Calculated properties

At the vdW-DF3-opt1 level, CuCo₄Se₈ [F-43m] (uniaxially strained by -1.2% along [001]) shows a density of states within about 0.4 eV of the Fermi energy of 0.531 states/eV per atom, a strain-induced change in total energy of 0.604 meV atom⁻¹ and a σ (uniaxial, tension positive) of -0.767 GPa. According to hybrid DFT (HSE06), Au₄MgAs₂ [P4₂/mnm] (with the lattice vectors of MgAu₄P₂) has a density of states within about 0.4 eV of the Fermi energy of 0.141 states/eV per atom.